First-principles data

| Crystal | Symmetry | System | Functional | Remark | Maximum zone-center phonon frequency (no LO-TO splitting) [1/cm] |
|---|---|---|---|---|---|
| IrCu$_{3}$ | Pmmm, #47 | - | hybrid DFT (HSE06) | without LO-TO splitting | 217 |
| HfIr$_{7}$ | Fm$\bar{3}$m, #225 | - | DFT (PBEsol) | without LO-TO splitting | 201 |
| K$_{2}$SnF$_{6}$ | P$\bar{3}$1m, #162 | - | SG4 | without LO-TO splitting | 540 |
| LaY$_{2}$NC$_{2}$ | P$\bar{3}$m1, #164 | under biaxial strain of -2% in the (0001) plane | hybrid DFT (HSE06) | without LO-TO splitting | 490 |
| CuSi | Immm | - | GAM | without LO-TO splitting | 452 |
| TiTaW$_{2}$ | F$\bar{4}$3m, #216 | - | DFT (PBEsol) | without LO-TO splitting | 266 |
| Ba$_{2}$MgF$_{6}$ | I4/mmm, #139 | - | PET-MAD-S 1.6+D3(BJ) (machine-learned potential) | without LO-TO splitting | 563 |
| Ga$_{4}$As$_{3}$Bi | P$\bar{4}$3m, #215 | - | DFT (PBEsol) | without LO-TO splitting | 241 |
| MgCuO2 | Cmme | -3% uniaxial strain along [010] | DFT (PBEsol) | without LO-TO splitting | 604 |
| PdTeO$_{3}$ | P2$_{1}$/m, #11 | under biaxial strain of -1% in the (001) plane | rVV10 | without LO-TO splitting | 614 |
| AgCuSc$_{2}$Se$_{4}$ | I$\bar{4}$2m, #121 | [001] axis strained uniaxially by +1.5% | DFT (r2SCAN) | without LO-TO splitting | 273 |
| Bi$_{4}$O$_{7}$ | P$\bar{1}$, #2 | under biaxial strain of +1.5% in the (100) plane | DFT (PBEsol) | without LO-TO splitting | 607 |
| GeS2 | P3121 | -0.75% biaxial strain in the (0001) plane | hybrid DFT (HSE06) | without LO-TO splitting | 422 |
| BaZnAsI | R$\bar{3}$m, #166 | - | HSE06+D3 | without LO-TO splitting | 211 |
| Y$_{2}$S$_{3}$ | Fddd, #70 | - | MACE-MPA-0 (machine-learned potential) | without LO-TO splitting | 311 |
| GaAl$_{2}$BSb$_{4}$ | Amm2, #38 | - | DFT (PBEsol) | without LO-TO splitting | 484 |